Simulation summary

DFT-HSE06 run on α-quartz SiO2 [P3221], C on Si's site next to Zr on Si's site, in its lowest form at each charge (remark: the supercell may bias an open shell's anisotropy; not checked against measurements) finished: (+1/0) charge transition level above the VBM at -1.5% hydrostatic volume change = 1.268 eV, (+1/0) charge transition level above the VBM at +1.5% hydrostatic volume change = 1.410 eV, (+1/0) charge transition level above the VBM at -2% biaxial strain in the (001) plane = 1.139 eV, Fermi level above E_V at which the stable charge state changes between +1 and 0, for the lowest-energy defect orientation at -1% strain under uniaxial stress along [100] = 1.230 eV, Fermi level above E_V at which the stable charge state changes between +1 and 0, for the lowest-energy defect orientation at +1% strain under uniaxial stress along [100] = 1.342 eV
ωB97M-V//r2SCAN+rVV10 run on GaN(0001), with three Cl for every four top Ga atoms, etch step *GaCl2 + *N + HF(g) + HF(g) → *GaCl2-F + *N-H + HF(g), where F is shared with Ga and Ga (HF splitting its H-F bond over GaCl2 and N, with a second HF as the proton's relay), 1.05 nm² cell (remark: not checked against measurements; a better way to the gas may need less; other bonds change too; the polar slab has an unscreened field; the product isn't quite the equation's) finished: desorption energy (E_des) of the gas-phase product = 0.06 eV
harmonic transition-state theory on RPBE//rev-vdW-DF2 run on decomposition of *Al(CH₃)₂Cl to *Al(CH₃)Cl and *CH₃ over Al-terminated θ-CuAl₂(001) already covered by 8.2 Cl adatoms per nm², in-plane cell area 1.46 nm² (remark: the surface itself rearranges; the layer rearranges into a higher form than its reference, and a lower one may exist; only an estimate, as no saddle converged; may be too fast, as any rise to the separated fragments isn't counted; the reactant is unbound in this method, so this means little) finished: lg(k_fwd/s⁻¹) at 200 °C = -25.3, lg(k_fwd/s⁻¹) at 300 °C = -19.2, lg(k_fwd/s⁻¹) at 400 °C = -15.0
DFT-HSE06 run on B1 MgO, Cr incorporated on the Mg sublattice, charge +2, spin 1, about C2h symmetry, nucleus: O with 6 Mg at 2.09 to 2.12 Å, 3.62 Å from the atom with the most spin, mean of 4 alike finished: isotropic ¹⁷O hyperfine constant A_iso = -0.23 MHz, ¹⁷O anisotropic hfi parameter (A∥ − a)/2 = -0.21 MHz, ¹⁷O nuclear quadrupole coupling e²Qq/h = -0.09 MHz, site spin magnetisation (Voronoi-cell integration) = 0.000 electrons
DFT-r2SCAN run on wurtzite AlN [P6₃mc], C incorporated on the N sublattice neighboring Si incorporated on the Al sublattice, charge 0, Cs symmetry, local vibrational mode: the only one, shared by the defect's Si and C finished: harmonic wavenumber ν̃ = 953 cm⁻¹, harmonic vibrational wavenumber after ¹²C → ¹³C isotopic substitution of the defect's C = 927 cm⁻¹, ω_harm (defect ²⁸Si → ³⁰Si) = 948 cm⁻¹
PBEsol ΔSCF on r2SCAN geometries run on corundum (Al₂O₃), Ge incorporated on the Al sublattice neighboring Zr incorporated on the Al sublattice, charge -2, atom: Zr with 6 O at 2.00 to 2.24 Å, part of the defect (remark: such values missed their lab check, which had only other elements; less sure, as charge may have moved towards the hole) finished: Zr 3d binding energy minus that of zirconium substituting for aluminum in charge state +1 = -3.07 eV
PBEsol on r2SCAN geometries run on additional cobalt atom in the amorphous La₂O₃ matrix, averaged over cells with only the lowest-energy site of each counted (remark: not checked against measurements; a learned potential made the glass; this method may prefer other sites) finished: charge-state transition level (2+/+) referenced to the VBM = 1.16 eV
DFT (LDA) run on (La, N) co-substituted perovskite BaTiO₃ (1 La on Ba sites and 1 N on O sites per 8 formula units), lowest-energy config. found, stress = 0, SG Cm, pseudocubic a ≤ b ≤ c (remark: the same calculation in r2SCAN+rVV10 missed its lab check; the cell is polar, so this may be a frozen ferroelectric's response) finished: soft-mode frequency along the a axis = 74 cm⁻¹, ω_soft (E ∥ b) = 74 cm⁻¹, soft TO mode frequency for E ∥ c = 81 cm⁻¹, fractional soft-mode contribution to ε_ion along a = 0.21, relative contribution of the soft mode to the lattice dielectric constant along b = 0.21, soft-mode fraction of the ionic dielectric constant along c = 0.12